At the r2SCAN+rVV10 level, a (0 0 1)-oriented Bi2YO3Cl3 surface (P21/m) shows a surface energy γ of 0.20 J/m².